At the DFT-r2SCAN level, Ta2Cr4Zn3C3 (tantalum chromium zinc carbide) (C2/c) shows a n(C 2p) per atom summed over filled states of 3.3 and a band center ε_2p − E_F of occupied C states of -5.02 eV.
According to r²SCAN+rVV10, KHgUCl6 (potassium mercury uranium chloride) (P-31c) has an energy above the convex hull of 122 meV per atom, an E_coh of 3.53 eV atom⁻¹, a volumetric mass density of 3.69 g/cm3 and a ΔE_f with SOC of -1.802 eV atom⁻¹.